Computed values

Sr2PBr in #141 by DFT (PBEsol) → bulk elastic modulus 34 GPa